Calculated properties

A Ga atom (neighbours O at 1.83, 1.86 and 1.87 Å; nearest metal Zn at 2.91 Å; 1.9 Å from the defect) with the most spin in its sphere at an O vacancy (charge +1; the missing O was bonded to 2 Ga and 1 Zn; nearest metals Zn at 1.8 Å, Ga at 1.9 Å, Ga at 2.3 Å, Ga at 2.9 Å and Ga at 3.6 Å) in amorphous In-Ga-Zn oxide (In:Ga:Zn = 1:2:1) was studied in LAK on r²SCAN geometries (remark: not checked against measurements; a learned potential made the glass; the isotropic part lacks core polarization; this form is never the stable one in HSE06), where its isotropic ⁶⁹Ga hyperfine coupling equals 1966 MHz, its principal ⁶⁹Ga hyperfine value (smallest in size) equals 1891 MHz, its principal ⁶⁹Ga hyperfine value (middle in size) equals 1893 MHz and its principal ⁶⁹Ga hyperfine value (largest in size) equals 2112 MHz. Within ωB97M-V//PBE0-D3(BJ), the gas-phase reaction MnCp(CO)2(py) → MnCp(CO)2 + pyridine (py: pyridine) (remark: this method missed its lab check; unsure, as CCSD(T) disagrees; a ground state's spin is unsure) is found to have a bond dissociation enthalpy at 298 K of 117.6 kJ/mol, a Gibbs energy of reaction at 298 K and 1 bar of 57 kJ/mol, a Gibbs energy of reaction at 500 K and 1 bar of 14 kJ/mol and a Gibbs energy of reaction at 700 K and 1 bar of -28 kJ/mol.